Computed values

atomic Cu adsorbed on Al-terminated θ-CuAl2(001) precovered with 8.2 Cl per nm², periodic surface cell of 1.46 square nanometres / rev-vdW-DF2 (remark: the surface itself rearranges; an adsorbed atom has sunk below the surface) / shortest bond from adsorbate Cu to surface Al: 2.35 Å / shortest bond from adsorbate Cu to surface Cu: 2.64 Å